Computed values

Crystal, Symmetry, Case, Method, Remark, Result
"o-ZrO2 (Pca2₁, polar)", -, (001) film at +3% biaxial strain, DFT-LDA, not checked against measurements, "εr^S (static, mean) 28.1; out-of-plane static dielectric constant at fixed strain 28.2; average high-frequency dielectric constant ε∞ 5.51; εaa(0) at fixed strain, a being the long axis 23.2; clamped static relative permittivity along b 32.9; polar-axis (c) static dielectric constant, strain-clamped 28.2"
gaseous WHCl, -, name: chlorohydridotungsten, ωB97M-V//ωB97X-D3(BJ), -, contribution of tungsten 5d atomic orbitals to the molecular orbital holding the excess electron in the relaxed anion 89 %; contribution of chlorine 3p atomic orbitals to the molecular orbital holding the excess electron in the relaxed anion 9 %; root-mean-square (RMS) radius of the orbital occupied by the extra electron in the geometry-optimized anion 1.5 Å
single Ir adatom at a triangular-microfacet step edge (B step) on the (111) face of Rh, -, -, transition-state theory on r²SCAN+rVV10 with PBEsol's prefactor, "this method missed its lab check on barriers; the adatom is metastable, as it's lower once it enters or rearranges the surface; the slab's magnetism may be an artefact", k_terrace per path for hopping (T = 25 °C) 7.5e+07 s⁻¹; k_terrace per path for hopping (T = 100 °C) 5.8e+08 s⁻¹; k_terrace per path for hopping (T = 250 °C) 6.1e+09 s⁻¹; k_terrace per path for hopping (T = 400 °C) 2.2e+10 s⁻¹
beta-silicon nitride, P6_3/m, "nitrogen vacancy neighboring substitutional carbon on the silicon site, charge +1, on the N site with 3 Si at 1.73 Å", r2SCAN meta-GGA, the vacancy's electrons may be shared out unevenly, q_Bader(N) averaged over 2 atoms 3.0 Å from the defect center -2.30 e; q_Bader(N) averaged over 2 atoms 3.1 Å from the defect center -2.30 e; q_Bader(Si) averaged over 2 atoms 3.2 Å from the defect center 3.07 e; q_Bader(Si) averaged over 2 atoms 3.4 Å from the defect center 3.07 e; q_Bader(N) averaged over 2 atoms 3.7 Å from the defect center -2.30 e
gaseous RuCl3Br, -, name: bromotrichlororuthenium, B2GP-PLYP-D3(BJ)//ωB97X-D3(BJ), not checked against measurements; a ground state's spin is unsure, vertical IP 9.12 eV; first adiabatic ionization energy 9.13 eV; EA_adiab 3.82 eV
amorphous oxide of In and Zn in the atomic ratio 2:1, -, "In atom (bonded to 6 O; to 5 O without the defect; 3.90 Å from the defect) at an O vacancy (charge +2; the missing O was bonded to 4 In; nearest metals In at 2.0 Å, In at 2.1 Å, In at 2.3 Å, In at 2.6 Å and In at 3.4 Å)", r2SCAN meta-GGA, "not checked against measurements; a learned potential made the glass; without the cell's charged background, about 0.2 eV higher per unit of positive charge; with the core hole its sign may differ", initial-state chemical shift of the In 1s binding energy from its mean in the defect-free film 0.22 eV; initial-state In 1s core-level shift (CLS) from the same atom's binding energy in the pristine structure 0.10 eV
amorphous oxide of In and Ga in the atomic ratio 2:1, -, "In atom (bonded to 5 O; 2.88 Å from the defect) at interstitial H (charge +1; as a hydroxyl; nearest metals In at 2.6 Å, In at 2.6 Å, In at 2.9 Å, In at 3.2 Å and Ga at 3.4 Å)", r2SCAN meta-GGA, "such values missed their lab check, which had only other elements; a learned potential made the glass", C_Q(¹¹⁵In) -411 MHz; quadrupolar asymmetry parameter ηQ 0.36
Ru(CH3CH)(ads) → Ru(ads) + CH3CH(ads) on Ru(10-15), -, -, harmonic transition-state theory on rev-vdW-DF2, this method missed its lab check on barriers, "log10 kf(200 °C) in s⁻¹ 5.2; log10 kf(300 °C) in s⁻¹ 6.6; log10 kf(400 °C) in s⁻¹ 7.5; log10 of the reverse rate coefficient in s⁻¹ per surface site at 300 °C, for unit coverages of the reacting species 7.3"
L12 zirconium trialuminide, -, r2SCAN structure, r²SCAN with spin–orbit coupling, -, ρλ at constant λ 9.75 ×10⁻¹⁶ Ω m²
the reaction Mo(C6H6)2* → Mo(cyclo[CCHCHCHCHCH])(C6H6)* + H* on Mo(110) precovered with 4.6 H per nm², -, 1.75 nm² cell, harmonic transition-state theory on rev-vdW-DF2, "this method missed its lab check on clean surfaces' barriers; any barrier to entering the layer is left out; may be too fast, as any rise to the separated fragments isn't counted", "log10 of the reactive sticking probability at 300 °C, assuming no blocking by the layer 0.0"
trimethylaluminum (TMA) adsorbed on clean Ni(111), -, "coverage 1.20 per nm², reacted: split into AlCH3 (on Ni) and 2 × CH3 (on Ni), 2 Al-C bonds opened", rev-vdW-DF2, "the same calculation in r2SCAN+rVV10 missed its lab check; counts from the monomer, though the vapour can be largely dimers; other products may be lower", "reactive chemisorption energy, gas-phase reference (negative = exothermic) -2.24 eV"
Ti(HI)(NH)I3* → Ti(NH)I3* + HI* on N/Ti-terminated TiN(100), -, -, r²SCAN+rVV10//rev-vdW-DF2, "the same calculation in rev-vdW-DF2 missed its lab check; the barrier may be far too high, as the path may not begin at the reactant's lowest pose; only an estimate, as no saddle converged", "forward barrier Ea,fwd, referenced to the adsorbed reactant 0.90 eV"
inward diffusion of B at the Si-terminated C54-TiSi2(111) surface, -, "axes a < b < c, 1.5 B atoms/nm², from its most stable site on the surface to that up to 2.15 Å deep", RPBE on rescaled rev-vdW-DF2 geometries, not checked against measurements; the clean surface is partly reconstructed, overall energy barrier without zero-point correction 0.91 eV
glassy InGaZnO4, -, "Zn atom (bonded to 5 O; 2.76 Å from the defect) at interstitial H (charge -1; as H on metal; nearest metals Zn at 1.7 Å, In at 1.8 Å, Zn at 2.8 Å, In at 2.8 Å and Ga at 2.9 Å)", LAK on r²SCAN geometries, such values missed their lab check; a learned potential made the glass; usually not the lowest form at this charge, nuclear quadrupole coupling constant C_Q of ⁶⁷Zn -11.9 MHz
a-Al2O3 (7.2 OH/nm²), -, "reaction AlMe3 → AlMe2* + Me* (AlMe3 = trimethylaluminium), 1.11 nm² cell", HSE06-D3(BJ)//r²SCAN+rVV10, not checked against measurements; one patch of a glass that a learned potential made; other bonds change too; the slab has a lower form, "energy change from isolated reactants to adsorbed products, surface annealed -1.95 eV"
gaseous N2H2, -, name: diazene, binary-encounter-Bethe (BEB) theory on Hartree-Fock orbitals with an ωB97M-V threshold, not checked against measurements, total cross section for ionization by electron impact at 100 eV 4.06 Å²; total cross section for ionization by electron impact at 200 eV 3.38 Å²; total cross section for ionization by electron impact at 500 eV 2.05 Å²; total cross section for ionization by electron impact at 1000 eV 1.26 Å²